Computed values

Compound  Space group  System  Theory  Surface energy [J/m²]
ilmenite-type LiNbO3  R-3  (0001) surface, 18.9 Å film  r²SCAN  0.33